AlB4N3P2 (R3m) / PBEsol / frequency of the lowest Γ-point optical mode (negative values denote imaginary frequencies) 152.6 cm-1
Ca2ZnTe2S (Immm) / BEEF-vdW / average electron effective mass 0.73 m0